Calculated properties

With transition-state theory on optB88-vdW//r²SCAN+rVV10 (no better than guessing on published processes), we obtain for the initial uptake of RuO4 after the inhibitor bis(dimethylamino)dimethylsilane (100 Pa; a full layer wherever it stays) on clean (100) face of TiN versus amorphous Si$_{3}$N$_{4}$ carrying 4.3 NH$_{2}$ and 4.3 NH groups per square nanometer (precursor gas at 10 Pa) (remark: r2SCAN+rVV10 missed its lab check on sticking probabilities; first steps on ideal surfaces, not a film's selectivity; one patch of a glass that a learned potential made; the slab has a lower form; this approach missed its lab check on selectivity; uptake on TiN(100) may be too high) a log10 of the uptake rate on TiN(100) over that on Si3N4 (150 °C) of 7.9 and a log10 of the uptake rate on TiN(100) over that on Si3N4 (250 °C) of 7.3.